Simulation summary

Sr₃MgGeP₄ (space group P4̄2m); DFT-r2SCAN; E_f -0.8 eV atom⁻¹
Co₂GeS₄ (space group I4̄); DFT-r2SCAN; E_f -0.5 eV atom⁻¹
Sr₂NiO₄ (space group Fd3̄m); DFT-r2SCAN; E_f -1.8 eV atom⁻¹
InSiPS₂ (space group P2₁/c); r2SCAN+rVV10; E_f -0.5 eV atom⁻¹